Calculated properties

orthorhombic LaCoN (Cmcm) by r2SCAN meta-GGA => ΔHf -0.78 eV atom⁻¹
orthorhombic ScTi₂Fe₂Si₃ (Cmcm) by DFT (PBE) => ΔHf -0.69 eV atom⁻¹